{"compound": "NbCo3", "space_group": "P4/mmm", "system": "Pt substituting for Co (site 1 of 2), under -2% of biaxial strain in the (001) plane, 4.17% Pt", "method": "PBE", "lattice constant a [Å]": 3.557, "lattice constant c [Å]": 3.726, "mean distance from the doped site to its 12 nearest neighbours [Å]": 2.602, "change in volume per atom [%]": 0.698}
{"compound": "Mg4S2SeTe", "space_group": "P3m1", "method": "PBEsol", "lattice constant a [Å]": 4.200, "lattice constant c [Å]": 13.53, "density [g/cm³]": 2.956, "mean distance to the nearest neighbour [Å]": 2.506, "shortest distance between two atoms [Å]": 2.444}
{"compound": "TiWSi4", "space_group": "F222", "method": "r²SCAN", "lattice constant a [Å]": 4.658, "lattice constant b [Å]": 8.278, "lattice constant c [Å]": 8.514}
{"compound": "SrSnP", "space_group": "P4/nmm", "lab value": "a = 4.345, c = 8.942 Å (NbCrN type)", "method": "PBEsol", "lattice constant a [Å]": 4.323, "lattice constant c [Å]": 8.895, "density [g/cm³]": 4.740, "mean distance to the nearest neighbour [Å]": 2.646, "shortest distance between two atoms [Å]": 2.459}